m-HfO2, interstitial oxygen adjacent to tungsten substituting for hafnium (O_i–W_Hf), charge +1, spin 1/2, about C1 symmetry, nucleus: Hf with 8 O at 2.02 to 2.48 Å, 2.17 Å from the atom with the most spin by r²SCAN on HSE06 geometries (remark: this charge is never the stable one; the isotropic part lacks core polarization) -> isotropic component of the ¹⁷⁷Hf hyperfine tensor -19.5 MHz, ¹⁷⁷Hf anisotropic hyperfine parameter b (A∥ = a + 2b) -0.66 MHz